Relaxed structures from a DFT study of S on As's site at the As core of the 90° Shockley partial in AlAs (F-43m)

They can include metastable forms and reference structures, such as a clean host or a free molecule. Learned potentials proposed many of the starting structures, and made any amorphous part.

The defect in the dipole's cell (Al288As287S, net moment 1 μB), relaxed in r2SCAN:
576
Lattice="19.6482 -19.728 0.0167 22.0094 19.728 -0.0284 0 0 16.0645" pbc="T T T"
As 20.435 -16.856 0.018
Al 22.734 -16.027 0.018
As 15.678 -13.565 0.018
As 22.632 -13.565 0.01
Al 18.005 -12.738 0.017
As 10.992 -10.272 0.028
As 17.977 -10.273 0.011
Al 20.3 -9.452 0.007
As 20.339 -6.988 0.005
Al 29.511 -6.255 0.026
Al 22.657 -6.161 0
Al 8.613 -6.126 0.021
Al 15.718 -6.147 0.001
As 36.212 -3.768 0.012
As 8.519 -3.67 0.022
Al 3.813 -2.864 0.016
Al 18.213 -2.867 -0.001
Al 1.106 0.416 0.022
Al 7.935 0.401 0.041
As 35.469 2.814 0.012
As 21.198 2.878 -0.009
Al 23.528 3.714 -0.011
Al 37.791 3.697 -0.002
Al 16.689 3.763 -0.004
As 30.656 6.108 0.035
As 16.755 6.207 0.004
As 23.638 6.173 -0.003
Al 19.052 7.007 -0.002
Al 25.969 6.987 0.003
Al 32.995 6.965 0.014
As 12.153 9.427 -0.015
As 19.067 9.46 0.006
As 26.002 9.451 0.002
Al 14.447 10.238 0.013
Al 21.369 10.286 -0.003
Al 28.331 10.277 0.014
As 21.323 12.745 -0.003
As 28.301 12.743 -0.001
Al 16.715 13.512 0.004
Al 23.632 13.569 -0.007
As 23.508 16.026 -0.016
Al 18.847 16.848 -0.022
As 3.442 -0.417 0.077
Al 30.642 3.623 0.088
As 14.417 12.706 0.062
Al 31.842 -2.999 0.185
Al 13.979 0.617 0.25
As 32.276 -0.647 0.525
Al 11.654 0.607 1.361
As 12.261 -3.577 1.861
As 28.807 -0.48 1.947
As 34.764 -0.517 1.944
Al 24.374 0.427 1.929
As 10.972 2.934 1.921
As 16.976 -16.848 2.026
Al 19.288 -16.019 2.027
As 19.175 -13.56 2.021
As 26.066 -13.528 1.992
Al 14.479 -12.766 2.028
Al 21.486 -12.74 2.017
As 14.477 -10.282 2.019
As 21.45 -10.279 2.012
As 28.336 -10.281 1.995
Al 23.756 -9.453 2.01
Al 30.65 -9.529 2.01
Al 9.832 -9.402 2.038
Al 16.813 -9.448 2.02
As 30.642 -7.095 2.013
As 16.857 -6.978 2.022
As 23.785 -6.994 2.006
As 9.843 -6.909 2.027
Al 19.194 -6.158 2.014
Al 26.092 -6.19 2.004
Al 12.194 -6.061 1.956
As 5.03 -3.671 2.032
As 19.333 -3.695 2.017
As 26.204 -3.729 1.986
Al 21.672 -2.858 2.001
Al 28.511 -2.936 1.995
Al 14.704 -2.816 1.986
As 22.023 -0.408 1.983
Al 17.546 0.413 2.029
Al 39.328 0.425 1.988
As 4.229 2.868 2.005
As 17.77 2.875 2.004
As 24.698 2.876 1.987
Al 34.214 3.559 2.032
Al 20.071 3.708 2.004
Al 27.066 3.675 1.994
Al 6.492 3.751 1.966
Al 13.237 3.797 1.969
As 27.146 6.146 2.005
As 34.154 6.066 2.011
As 13.297 6.235 2.001
As 20.179 6.169 2.007
Al 8.715 7.005 1.957
Al 15.6 7.002 2.006
Al 22.489 7.001 2.006
Al 29.493 6.956 2.047
As 29.518 9.443 2.022
As 15.604 9.453 2.018
As 22.522 9.464 2.008
Al 17.904 10.263 2.011
Al 24.841 10.29 2.008
As 17.86 12.718 2.015
As 24.81 12.755 2.005
Al 20.153 13.557 2.003
Al 27.133 13.593 2.008
As 20.014 16.012 1.984
Al 22.311 16.85 1.985
As 21.998 19.304 1.991
Al 32.92 -6.276 2.12
Al 35.145 -2.915 2.055
Al 7.358 -2.793 2.064
As 15.273 -0.42 2.062
Al 4.648 0.421 2.06
As 31.778 2.743 2.126
As 32.898 -3.841 2.194
As 7.028 -0.344 2.182
Al 31.076 0.361 2.375
As 11.797 -0.388 3.676
Al 11.203 -2.76 3.93
Al 27.688 0.412 3.902
Al 35.877 0.414 3.918
As 20.443 -16.853 4.034
Al 22.745 -16.027 4.033
As 15.688 -13.559 4.031
As 22.631 -13.57 4.025
Al 18.012 -12.735 4.028
Al 24.929 -12.747 4.016
As 10.994 -10.281 4.038
As 17.984 -10.274 4.024
As 24.884 -10.293 4.015
Al 20.304 -9.453 4.02
Al 27.186 -9.5 4.006
Al 13.318 -9.403 4.018
As 27.183 -7.059 4.01
As 20.344 -6.992 4.017
As 13.339 -6.912 3.997
Al 29.496 -6.341 4.017
Al 22.659 -6.162 4.013
Al 15.698 -6.121 4.028
Al 8.686 -6.009 4.038
As 29.5 -3.923 3.989
As 36.284 -3.76 4.046
As 15.805 -3.654 4.037
As 22.793 -3.702 4.005
As 8.714 -3.493 4.043
Al 3.789 -2.874 4.029
Al 25.112 -2.881 3.996
Al 18.187 -2.849 4.022
As 3.449 -0.422 4.023
As 25.39 -0.425 3.977
As 38.226 -0.417 3.995
Al 1.13 0.421 4.009
Al 14.093 0.392 4.036
Al 20.918 0.425 4.022
As 28.217 2.833 4.024
As 14.326 2.867 3.962
As 21.211 2.879 4.008
As 35.48 2.856 4.029
As 7.566 3.011 4
Al 16.622 3.695 4.002
Al 23.54 3.712 3.998
Al 37.806 3.707 4.004
Al 9.867 3.78 3.951
As 9.859 6.227 3.959
As 16.719 6.158 4.012
As 23.651 6.176 4.008
Al 12.156 7.013 4.006
Al 19.023 6.978 4.011
Al 25.982 7 4.009
Al 32.997 6.954 4.02
As 19.05 9.437 4.014
As 12.15 9.451 4.014
As 26.024 9.473 4.012
Al 14.459 10.22 4.039
Al 21.353 10.273 4.013
Al 28.357 10.318 4.021
As 21.31 12.733 4.011
As 28.361 12.806 4.011
Al 16.72 13.519 4.032
Al 23.619 13.56 4.009
As 23.489 16.017 3.997
Al 18.89 16.857 4.006
As 18.578 -0.406 4.077
Al 30.637 3.6 4.124
As 30.656 6.09 4.072
As 14.445 12.659 4.075
Al 31.712 -3.037 4.222
Al 8.048 0.611 4.275
As 31.216 -0.622 4.739
Al 10.37 0.601 5.385
As 28.905 -0.619 5.759
As 34.861 -0.466 5.938
As 10.982 2.935 5.938
As 16.971 -16.847 6.046
Al 19.288 -16.021 6.045
As 19.172 -13.561 6.04
As 26.064 -13.527 6.039
Al 14.518 -12.721 6.037
Al 21.485 -12.743 6.035
As 14.494 -10.25 6.024
As 21.446 -10.282 6.031
As 28.338 -10.279 6.015
Al 23.752 -9.458 6.021
Al 30.646 -9.506 6.038
Al 9.832 -9.406 6.044
Al 16.829 -9.437 6.03
As 30.644 -7.066 6.043
As 16.87 -6.975 6.023
As 23.776 -7.003 6.022
As 9.842 -6.913 6.042
Al 19.204 -6.157 6.024
Al 26.085 -6.213 6.019
Al 12.191 -6.061 6.025
As 26.17 -3.761 6.014
As 5.003 -3.702 6.031
As 19.345 -3.699 6.019
As 12.25 -3.573 6.024
Al 28.479 -3.033 5.986
Al 21.683 -2.864 6.017
Al 35.139 -2.927 6.037
Al 7.319 -2.811 6.034
As 22.032 -0.416 6.024
Al 24.345 0.441 5.999
Al 39.369 0.432 5.989
As 4.218 2.873 6.032
As 17.744 2.874 6.016
As 24.682 2.888 6.014
Al 13.269 3.725 5.979
Al 20.06 3.699 6.011
Al 27.036 3.705 6.007
Al 6.491 3.751 6.034
As 13.292 6.179 5.998
As 20.171 6.163 6.019
As 27.136 6.167 6.024
As 34.202 6.161 6.032
Al 8.717 7.002 5.979
Al 15.592 6.977 6.025
Al 22.484 6.992 6.015
As 15.606 9.427 6.044
As 22.516 9.455 6.02
As 29.514 9.456 6.034
Al 17.906 10.245 6.026
Al 24.835 10.278 6.019
As 17.874 12.695 6.027
As 24.798 12.74 6.016
Al 20.16 13.554 6.023
Al 27.12 13.571 6.013
As 20.044 16.013 6.014
Al 22.334 16.855 6.015
As 22.053 19.316 6.009
Al 32.941 -6.287 6.096
Al 14.664 -2.792 6.063
As 6.752 -0.411 6.107
Al 4.479 0.411 6.071
Al 17.377 0.424 6.07
Al 34.294 3.697 6.052
Al 29.483 6.974 6.055
As 32.916 -3.848 6.169
As 14.993 -0.345 6.185
As 31.958 2.826 6.155
Al 32.631 0.447 6.431
As 10.225 -0.406 7.684
Al 10.838 -2.786 7.939
As 25.558 -0.416 7.941
Al 27.941 0.42 7.883
Al 35.978 0.4 7.911
As 22.636 -13.561 8.044
Al 18.011 -12.731 8.049
Al 24.924 -12.703 8.033
As 17.981 -10.267 8.043
As 24.898 -10.252 8.031
Al 27.208 -9.46 8.021
Al 13.327 -9.427 8.036
Al 20.303 -9.448 8.039
As 13.368 -6.953 8.012
As 20.342 -6.984 8.037
As 27.229 -7.004 8.028
Al 22.661 -6.158 8.031
Al 29.536 -6.22 8.04
Al 15.718 -6.146 8.033
As 29.612 -3.753 8.037
As 36.279 -3.793 8.03
As 15.853 -3.689 8.027
As 22.803 -3.694 8.029
Al 18.212 -2.865 8.03
Al 25.127 -2.863 8.016
As 18.581 -0.421 8.024
As 38.281 -0.43 8.002
Al 20.897 0.428 8.011
As 7.63 2.876 8.014
As 21.196 2.881 8.023
As 28.248 2.858 7.992
As 14.406 3.017 8.015
Al 23.526 3.717 8.019
Al 37.808 3.712 8.033
Al 9.885 3.763 7.952
Al 16.688 3.765 8.029
As 9.855 6.208 7.981
As 16.752 6.21 8.037
As 23.636 6.175 8.027
Al 12.161 6.978 8.007
Al 19.05 7.008 8.031
Al 25.968 6.989 8.032
Al 32.994 6.971 8.04
As 12.155 9.419 8.015
As 19.064 9.461 8.038
As 26.001 9.453 8.032
Al 21.367 10.285 8.032
Al 28.33 10.278 8.042
As 21.322 12.744 8.033
As 28.3 12.743 8.029
Al 16.721 13.489 8.03
Al 23.632 13.567 8.029
As 23.509 16.025 8.028
Al 18.888 16.835 8.023
As 20.44 -16.853 8.056
Al 22.738 -16.024 8.054
As 15.684 -13.554 8.051
As 10.992 -10.267 8.059
Al 8.612 -6.126 8.053
As 8.517 -3.67 8.054
Al 3.814 -2.866 8.055
As 3.456 -0.418 8.122
Al 1.128 0.42 8.076
Al 7.933 0.4 8.075
As 35.483 2.834 8.054
Al 30.646 3.626 8.111
As 30.657 6.11 8.065
Al 14.454 10.22 8.053
As 14.429 12.668 8.093
Al 31.924 -3.015 8.242
Al 13.978 0.617 8.283
As 32.491 -0.614 8.73
Al 11.654 0.605 9.394
As 34.771 -0.608 9.8
As 12.26 -3.576 9.893
As 28.838 -0.472 9.945
As 26.067 -13.527 10.024
As 21.453 -10.276 10.045
As 28.336 -10.281 10.025
Al 30.65 -9.534 10.032
Al 23.759 -9.449 10.042
As 30.64 -7.098 10.034
As 23.79 -6.99 10.038
Al 19.194 -6.158 10.045
Al 26.098 -6.185 10.03
Al 12.194 -6.06 9.988
As 19.332 -3.694 10.047
As 26.212 -3.722 10.03
Al 35.158 -3.032 10.048
Al 21.671 -2.857 10.029
Al 28.519 -2.93 10.036
Al 14.704 -2.815 10.018
As 22.024 -0.407 10.013
Al 24.374 0.431 9.957
Al 39.324 0.433 10.028
As 4.231 2.868 10.04
As 10.972 2.933 9.954
As 17.769 2.876 10.036
As 24.696 2.88 10.016
Al 20.071 3.71 10.037
Al 27.063 3.68 10.023
Al 6.493 3.752 9.999
Al 13.237 3.795 10.002
As 27.144 6.149 10.035
As 34.151 6.078 10.041
As 13.297 6.233 10.035
As 20.178 6.17 10.04
Al 8.715 7.005 9.988
Al 15.602 6.997 10.047
Al 22.489 7.001 10.039
As 22.522 9.463 10.041
Al 17.907 10.258 10.049
Al 24.842 10.289 10.042
As 24.811 12.753 10.039
Al 20.157 13.552 10.043
Al 27.134 13.591 10.042
As 20.019 16.009 10.045
Al 22.315 16.85 10.034
As 21.992 19.304 10.036
As 16.981 -16.843 10.063
Al 19.296 -16.014 10.063
As 19.176 -13.557 10.055
Al 14.481 -12.762 10.059
Al 21.488 -12.737 10.05
As 14.477 -10.279 10.051
Al 9.831 -9.399 10.07
Al 16.814 -9.447 10.052
As 16.857 -6.977 10.054
As 9.843 -6.907 10.059
Al 32.927 -6.316 10.136
As 5.032 -3.673 10.069
Al 7.36 -2.794 10.098
As 15.273 -0.42 10.095
Al 4.656 0.422 10.102
Al 17.545 0.414 10.062
Al 34.203 3.579 10.06
Al 29.489 6.963 10.073
As 15.607 9.447 10.065
As 29.517 9.448 10.051
As 17.864 12.713 10.053
As 7.033 -0.344 10.219
As 31.765 2.771 10.172
As 32.904 -3.879 10.294
Al 31.078 0.394 10.444
As 11.797 -0.388 11.709
Al 27.706 0.411 11.916
Al 24.93 -12.746 12.048
As 24.884 -10.293 12.048
Al 27.187 -9.501 12.036
As 27.179 -7.06 12.041
As 20.342 -6.994 12.048
As 13.339 -6.911 12.029
Al 29.491 -6.355 12.034
Al 22.656 -6.162 12.042
As 29.508 -3.936 12.042
As 22.785 -3.702 12.035
Al 25.1 -2.876 12.025
Al 11.204 -2.761 11.963
As 25.402 -0.421 11.999
As 38.108 -0.423 11.975
Al 1.124 0.421 12.049
Al 35.728 0.401 11.961
As 14.327 2.866 11.996
As 21.212 2.879 12.04
As 7.569 3.013 12.033
Al 16.623 3.692 12.036
Al 23.541 3.712 12.03
Al 37.795 3.696 12.034
Al 9.869 3.782 11.984
As 9.86 6.23 11.991
As 23.652 6.176 12.04
Al 12.157 7.013 12.038
Al 19.025 6.977 12.047
Al 25.983 6.999 12.043
As 12.149 9.454 12.043
As 26.026 9.472 12.045
Al 21.357 10.271 12.049
As 21.313 12.731 12.049
As 28.363 12.805 12.044
Al 23.622 13.559 12.045
As 23.493 16.016 12.039
Al 18.857 16.855 12.047
As 20.446 -16.852 12.069
Al 22.748 -16.026 12.067
As 15.677 -13.569 12.063
As 22.631 -13.569 12.058
Al 18.005 -12.742 12.061
As 10.993 -10.276 12.07
As 17.979 -10.279 12.056
Al 20.301 -9.456 12.052
Al 13.318 -9.401 12.051
Al 15.698 -6.121 12.06
Al 8.687 -6.009 12.071
As 36.237 -3.768 12.108
As 15.804 -3.654 12.068
As 8.717 -3.493 12.077
Al 3.792 -2.873 12.066
Al 18.187 -2.849 12.053
As 3.445 -0.421 12.06
As 18.58 -0.406 12.109
Al 14.093 0.392 12.07
Al 20.92 0.425 12.054
As 28.212 2.836 12.054
As 35.452 2.847 12.054
As 30.648 6.113 12.104
As 16.722 6.154 12.05
Al 32.994 6.96 12.055
As 19.052 9.436 12.053
Al 14.458 10.215 12.083
Al 28.358 10.318 12.054
As 14.443 12.67 12.119
Al 16.728 13.504 12.072
Al 30.618 3.634 12.159
Al 31.708 -3.044 12.266
Al 8.053 0.613 12.31
As 31.19 -0.649 12.756
Al 10.373 0.603 13.419
As 28.884 -0.633 13.792
As 28.346 -10.268 14.047
As 26.144 -3.768 14.041
As 19.341 -3.701 14.05
Al 28.445 -3.043 14.016
Al 21.678 -2.864 14.048
As 34.759 -0.479 14.002
Al 24.354 0.44 14.028
Al 39.288 0.42 14.001
As 10.984 2.938 13.971
As 17.746 2.871 14.049
As 24.682 2.888 14.046
Al 13.27 3.727 14.013
Al 20.062 3.696 14.044
Al 27.036 3.701 14.045
As 13.293 6.182 14.032
Al 8.722 7.008 14.011
Al 22.487 6.99 14.048
As 24.802 12.737 14.049
Al 27.123 13.57 14.047
As 20.024 16.018 14.047
Al 22.319 16.86 14.044
As 21.996 19.316 14.021
As 16.959 -16.853 14.071
Al 19.28 -16.027 14.073
As 19.165 -13.567 14.071
As 26.068 -13.522 14.071
Al 14.514 -12.725 14.072
Al 21.479 -12.748 14.067
As 14.492 -10.254 14.056
As 21.441 -10.287 14.063
Al 23.747 -9.463 14.053
Al 30.658 -9.5 14.069
Al 9.833 -9.406 14.079
Al 16.826 -9.44 14.063
As 16.869 -6.978 14.055
As 23.768 -7.008 14.053
As 30.639 -7.043 14.075
As 9.843 -6.913 14.075
Al 32.933 -6.299 14.129
Al 19.203 -6.159 14.056
Al 26.075 -6.22 14.05
Al 12.191 -6.061 14.058
As 5.008 -3.703 14.064
As 12.252 -3.573 14.058
Al 35.085 -2.918 14.091
Al 7.323 -2.81 14.067
Al 14.665 -2.793 14.096
As 6.754 -0.411 14.139
As 22.038 -0.416 14.053
Al 4.482 0.413 14.103
Al 17.378 0.422 14.102
As 4.222 2.875 14.064
Al 34.275 3.692 14.091
Al 6.495 3.755 14.066
As 20.174 6.16 14.052
As 27.136 6.164 14.057
As 34.197 6.157 14.063
Al 15.593 6.976 14.06
Al 29.48 6.98 14.095
As 15.608 9.429 14.082
As 22.52 9.452 14.054
As 29.513 9.46 14.069
Al 17.908 10.246 14.063
Al 24.839 10.276 14.053
As 17.871 12.701 14.071
Al 20.159 13.557 14.055
S 32.884 -3.854 14.193
As 14.994 -0.346 14.218
As 31.933 2.85 14.172
Al 32.508 0.464 14.457
As 10.226 -0.406 15.716
Al 27.945 0.409 15.937
As 13.368 -6.955 16.044
As 29.579 -3.807 16.039
Al 25.113 -2.864 16.049
Al 10.839 -2.786 15.972
As 25.557 -0.419 15.975
As 38.233 -0.426 16.031
Al 20.901 0.426 16.042
Al 35.895 0.355 16.047
As 7.632 2.878 16.047
As 28.248 2.85 16.027
As 14.407 3.017 16.047
Al 9.886 3.766 15.984
As 9.856 6.212 16.014
Al 12.162 6.983 16.04
Al 24.92 -12.708 16.065
As 24.891 -10.26 16.063
Al 27.2 -9.474 16.056
Al 13.326 -9.429 16.07
As 27.208 -7.023 16.06
As 15.853 -3.69 16.06
As 22.792 -3.697 16.06
As 18.584 -0.423 16.056
